Simulation summary

When Na₃Ba₃Bi₂As (space group P6̄2m) is calculated with r2SCAN+rVV10, the electron effective mass in the ab plane is 0.17 mₑ and the effective electron mass in the c direction is 0.22 mₑ. We ran r2SCAN meta-GGA on Zr₃Rh₂Cu (space group P4/mmm) and found that its density of states at the Fermi level is 0.76 per eV per atom.